DFT results

Calculations on the gas-phase EI fragmentation pathway ZrCl(NH2)3 + e⁻ → [ZrCl(NH2)2]⁺ + NH2 + 2e⁻ with ωB97M-V//ωB97X-D3(BJ) (remark: not checked against measurements) yield a thermochemical threshold Eth(0 K) of 10.69 eV.

Calculations on the gas-phase dissociative electron attachment e⁻ + ZnMe(CF3) → ZnMe⁻ + CF3 with B2GP-PLYP-D3(BJ)//ωB97X-D3(BJ) (remark: not checked against measurements) yield a thermochemical threshold Eth(0 K) of 2.38 eV.

With CCSD(T)//ωB97X-D3(BJ), we obtain for the TaO2 + H⁻ channel of DEA to gaseous TaO2H (remark: not checked against measurements) a thermochemical threshold Eth(0 K) of 2.30 eV.

Calculations on the gas-phase ion-pair formation e⁻ + MnMe(CO) → MnMe⁻ + CO⁺ + e⁻ with r2SCAN-D4//ωB97X-D3(BJ) (remark: not checked against measurements; a structure keeps a stray imaginary mode) yield a thermochemical threshold Eth(0 K) of 14.25 eV.

With PBE0-D3(BJ)//ωB97X-D3(BJ), we obtain for the gas-phase ion-pair formation e⁻ + GeCl3(NHtBu) → GeCl3⁻ + NHtBu⁺ (rearranged) + e⁻ (remark: not checked against measurements) a thermochemical threshold Eth(0 K) of 4.44 eV.

Calculations on the gas-phase ion-pair formation e⁻ + WO2Me → W(O)Me⁺ + O⁻ + e⁻ with ωB97M-V//ωB97X-D3(BJ) (remark: not checked against measurements) yield a thermochemical threshold Eth(0 K) of 13.41 eV.

Calculations on the gas-phase dissociative electron attachment e⁻ + SiMe(NC4H8) → SiMe + NC4H8⁻ (ligand: pyrrolidino) with B2GP-PLYP-D3(BJ)//ωB97X-D3(BJ) (remark: not checked against measurements) yield a thermochemical threshold Eth(0 K) of 3.47 eV.

Calculations on the gas-phase ion-pair formation e⁻ + SiMe(NEt2) → SiMe⁻ + NEt2⁺ (rearranged) + e⁻ with PBE0-D3(BJ)//ωB97X-D3(BJ) (remark: not checked against measurements) yield a thermochemical threshold Eth(0 K) of 8.08 eV.

With PBE0-D3(BJ)//ωB97X-D3(BJ), we obtain for the gas-phase dissociative electron attachment e⁻ + PHCl → PH⁻ + Cl (remark: not checked against measurements) a thermochemical threshold Eth(0 K) of 2.42 eV.

Calculations on the MoF4(NCO) + F⁻ channel of DEA to gaseous MoF5(NCO) with B2GP-PLYP-D3(BJ)//ωB97X-D3(BJ) (remark: not checked against measurements) yield a thermochemical threshold Eth(0 K) of 0.33 eV.

Calculations on the gas-phase dissociative ionization e⁻ + MnMe(CO)2 → Mn(CO)2⁺ + CH3 + 2 e⁻ with PBE0-D3(BJ)//ωB97X-D3(BJ) (remark: not checked against measurements) yield a thermochemical threshold Eth(0 K) of 8.70 eV.

Calculations on the gas-phase ion-pair formation e⁻ + Se(iPr)2 → Se(iPr)⁻ + iPr⁺ + e⁻ with B2GP-PLYP-D3(BJ)//ωB97X-D3(BJ) (remark: not checked against measurements) yield a thermochemical threshold Eth(0 K) of 8.02 eV.

Calculations on the gas-phase dissociative ionization e⁻ + Ru(acac)2 → Ru(acac) + acac⁺ (rearranged) + 2 e⁻ (acac: acetylacetonato) with ωB97M-V//ωB97X-D3(BJ) (remark: not checked against measurements; a ground state's spin is unsure) yield a thermochemical threshold Eth(0 K) of 12.71 eV.

Calculations on the gas-phase ion-pair formation e⁻ + InMe2(OSiMe3) → InMe2⁺ + OSiMe3⁻ + e⁻ with PBE0-D3(BJ)//ωB97X-D3(BJ) (remark: not checked against measurements) yield a thermochemical threshold Eth(0 K) of 7.10 eV.

Calculations on the gas-phase dissociative ionization e⁻ + TiBr4 → TiBr3 + Br⁺ + 2 e⁻ with PBE0-D3(BJ)//ωB97X-D3(BJ) (remark: not checked against measurements) yield a thermochemical threshold Eth(0 K) of 14.90 eV.

Calculations on the gas-phase EI fragmentation pathway FeCl2(CO)4 + e⁻ → [FeCl2(CO)3]⁺ + CO + 2e⁻ with PBE0-D3(BJ)//ωB97X-D3(BJ) (remark: not checked against measurements; a ground state's spin is unsure) yield a thermochemical threshold Eth(0 K) of 9.36 eV.

With ωB97M-V//ωB97X-D3(BJ), we obtain for the gas-phase electron-impact dissociative ionization e + CF2ClBr → CF2Cl⁺ + Br + 2e a thermochemical threshold Eth(0 K) of 11.12 eV.

Calculations on the gas-phase ion-pair formation e⁻ + SiH2(tBu) → SiH2⁻ + tBu⁺ + e⁻ with B2GP-PLYP-D3(BJ)//ωB97X-D3(BJ) (remark: not checked against measurements) yield a thermochemical threshold Eth(0 K) of 8.08 eV.

With ωB97M-V//ωB97X-D3(BJ), we obtain for the gas-phase dissociative electron attachment e⁻ + GaMe(NH3) → Ga(NH3)⁻ (as loosely held pieces) + CH3 (remark: not checked against measurements) a thermochemical threshold Eth(0 K) of 2.61 eV.

Calculations on the gas-phase dissociative ionization e⁻ + InMe2(GeH3) → InMe2⁺ + GeH3 + 2 e⁻ with r2SCAN-D4//ωB97X-D3(BJ) (remark: not checked against measurements) yield a thermochemical threshold Eth(0 K) of 8.37 eV.

With r2SCAN-D4//ωB97X-D3(BJ), we obtain for the gas-phase electron-impact dissociative ionization e + IrCl3(NH2) → IrCl2(NH2)⁺ + Cl + 2e (remark: not checked against measurements) a thermochemical threshold Eth(0 K) of 10.96 eV.

With ωB97M-V//ωB97X-D3(BJ), we obtain for Cl atom elimination from HfCl3 upon gas-phase electron capture to leave the HfCl2⁻ anion (remark: not checked against measurements) a thermochemical threshold Eth(0 K) of 3.79 eV.

With CCSD(T)//ωB97X-D3(BJ), we obtain for the gas-phase dissociative electron attachment e⁻ + GeMe3(OH) → GeMe3⁻ + OH (remark: not checked against measurements) a thermochemical threshold Eth(0 K) of 3.38 eV.

Calculations on the gas-phase dissociative electron attachment e⁻ + Zn(SMe)2 → Zn(SMe) + SMe⁻ with ωB97M-V//ωB97X-D3(BJ) (remark: not checked against measurements) yield a thermochemical threshold Eth(0 K) of 1.49 eV.